formula  system  functional  remark  result
clean rutile SnO$_2$(110) surface  etch step Br2(g) → Br (on 1 O) + Br (on 1 Sn) (Br2 breaking its Br-Br bond), simulation box with 1.29 nm² in-plane area  r²SCAN+rVV10  sensitive to the slab's thickness  ZPE correction to E$_{ads}$ (before reaction) 0.02 eV; ΔZPE of reaction, from isolated reactants to product 0.02 eV
Si(111) capped by a monolayer of H, one on each topmost Si  etch step F2(g) → F (on a further Si) + F (on the site's own Si), with the surface's Si-Si (the named bond) and Si-Si parted, and Si-H formed (the first reaction of F2 near the Si-Si back bond of (*Si)2SiF2; once the site has reacted with 1 HF), periodic surface cell, 1.15 nm² in area  r²SCAN+rVV10  -  zero-point energy correction to the pre-reaction adsorption energy 0 eV; ΔZPE of reaction (separated reactants → product) 0.07 eV
hydroxylated bixbyite In$_2$O$_3$(111) with 3.4 bridging OH nm⁻²  reaction O-H* + SiH2Cl2 → O-SiH2Cl* + HCl (first ligand exchange), simulation box cross-sectional area: 1.78 nm2  r²SCAN+rVV10  includes a rearrangement of the surface  ZPE correction to E$_{ads}$ (before reaction) 0.06 eV
bare W(110) surface  reaction SiCl4 → SiCl3* + Cl* (dissociative adsorption), slab model with a 1.13 nm² lateral cell  r²SCAN+rVV10  -  ΔZPE_ads before reaction 0.01 eV
OH-terminated α-cristobalite SiO$_2$(101) with 4.9 OH nm⁻² as single silanols  reaction O-AlMe(OiPr)* + H2O → O-AlMe(OH)* + iPrOH (co-reactant's ligand exchange; following O-H* + AlMe2(OiPr) → O-AlMe(OiPr)* + CH4; the grafted Al is bonded to one O and one OH of the surface), simulation box cross-sectional area: 1.63 nm2  r²SCAN+rVV10  includes a rearrangement of the surface  ZPE correction to E$_{ads}$ (before reaction) 0.11 eV
bare GaN(10-10)  reaction InMe3 → InMe2* + Me* (dissociative adsorption), simulation box cross-sectional area: 0.99 nm2  r²SCAN+rVV10  -  ZPE correction to E$_{ads}$ (before reaction) 0.05 eV; ΔZPE of reaction from the separated reactants to the product 0.06 eV
hydroxylated α-Al$_2$O$_3$(0001), with 15.3 bridging OH per nm²  reaction O-GaEt2* + H2O → O-GaEt(OH)* + C2H6 (co-reactant's ligand exchange; following O-H* + GaEt3 → O-GaEt2* + C2H6; the grafted Ga is bonded to one O and one OH of the surface), simulation box cross-sectional area: 1.37 nm2  r²SCAN+rVV10  includes a rearrangement of the surface  ZPE correction to E$_{ads}$ (before reaction) 0.09 eV
clean InP(110)  reaction InMe3 → InMe2* + Me* (dissociative adsorption), slab model with a 1.47 nm² lateral cell  r²SCAN+rVV10  -  ΔZPE_ads before reaction 0.04 eV; ΔZPE of reaction (separated reactants → product) 0.06 eV